Simulation summary

LDA gives anatase TiO2 with 2 La for Ti and 1 O vacancy in 12 formula units (lowest arrangement found, stress-free, space group P1, the ideal anatase cell's axes a ≤ b) (remark: the same calculation in r2SCAN+rVV10 missed its lab check; the anatase cell is probably only metastable; the anatase cell is partly reconstructed) a soft-mode frequency (E ∥ a) of 122 cm^-1, a fraction of the b-axis ionic permittivity due to the soft mode of 0.10 and a soft-mode fraction of the ionic dielectric constant along c of 0.09. LDA gives perovskite BaTiO3 with 1 Zn for Ti and 1 O vacancy in 8 formula units (lowest arrangement found, stress-free, space group Cm, pseudocubic axes a ≤ b ≤ c) (remark: the same calculation in r2SCAN+rVV10 missed its lab check; the cell is polar, so this may be a frozen ferroelectric's response) a soft-mode frequency (E ∥ a) of 85 cm^-1, a soft-mode frequency (E ∥ b) of 85 cm^-1, a soft phonon frequency for polarization along c of 148 cm^-1, a relative contribution of the soft mode to the lattice dielectric constant along a of 0.35, a fraction of the b-axis ionic permittivity due to the soft mode of 0.35 and a soft-mode fraction of the ionic dielectric constant along c of 0.25. LDA predicts that Al-substituted perovskite SrZrO3 (1 Al_Zr + 1 H_i per 8 f.u.) (stress-free P1 cell, most stable ordering found, pseudocubic frame with a ≤ b ≤ c) (remark: the same calculation in r2SCAN+rVV10 missed its lab check; the cell is polar, so this may be a frozen ferroelectric's response) has a soft-mode frequency (E ∥ a) of 58 cm^-1, a soft-mode frequency (E ∥ b) of 58 cm^-1, a soft phonon frequency for polarization along c of 65 cm^-1, a relative contribution of the soft mode to the lattice dielectric constant along a of 0.28, a fraction of the b-axis ionic permittivity due to the soft mode of 0.17 and a soft-mode fraction of the ionic dielectric constant along c of 0.09. LDA gives a BaTiO3–BaZrO3 perovskite superlattice with (001) orientation (3 then 1 cation planes, unstressed, s.g. Pmc2₁, a ≤ b in pseudocubic axes) (remark: the same calculation in r2SCAN+rVV10 missed its lab check; the cell is polar, so this may be a frozen ferroelectric's response) a soft-mode frequency (E ∥ a) of 163 cm^-1, a soft-mode frequency (E ∥ b) of 163 cm^-1, a soft phonon frequency for polarization along c of 144 cm^-1, a relative contribution of the soft mode to the lattice dielectric constant along a of 0.17, a fraction of the b-axis ionic permittivity due to the soft mode of 0.17 and a soft-mode fraction of the ionic dielectric constant along c of 0.60.